LaPb2TaO6 (C2/m) | HSE06@PBE | calculated bandgap: 2.89 eV
rutile hafnia | HSE06@PBE | calculated bandgap: 5.82 eV [experimental value: HfO2 (phase not stated): band gap 5.8 eV (approximate)]
alpha-cristobalite silicon dioxide, -1% uniaxial strain along [001] | HSE06@PBE | calculated bandgap: 7.33 eV [experimental value: unstrained SiO2 (quartz, P3121): band gap 9.0 eV (approximate)]
aluminum diboride (P6/mmm, no. 191), +2.25% biaxial strain in the (10-10) plane | DFT (LDA) | calculated bandgap: 0.00 eV
TaAl (R-3m, no. 166) | WC | calculated bandgap: 0.00 eV [experimental value: TaAl (phase not stated): band gap 0 eV (metallic, no gap)]
BaAg2GeS4 (I-42m, no. 121), +3% biaxial strain in the (001) plane, other dimensions held | DFT-PBEsol | calculated bandgap: 0.26 eV [experimental value: unstrained BaAg2GeS4 (tetragonal, I-42m): band gap 2.02 eV]
CuScCl2Br2 (Cm, no. 8) | DFT (LDA) | calculated bandgap: 0.65 eV
MoNbS3Se (Pm, no. 6) | DFT (LDA) | calculated bandgap: 0.00 eV
NaTlZn2F6 (Pmm2, no. 25), at 5 GPa | SCAN | calculated bandgap: 4.52 eV
BaH2GeO4 (I-42d, no. 122), at 6 GPa | HSE06@PBE | calculated bandgap: 6.42 eV
antifluorite potassium telluride, at 1 GPa | hybrid DFT (HSE06) | calculated bandgap: 2.97 eV
cubic BaTiO3 (Pm-3m) | HSEsol | calculated bandgap: 3.03 eV [experimental value: band gap 3.41 eV (thermal gap from high-temperature equilibrium conductivity (above 600 C), conductivity minimum vs PO2)]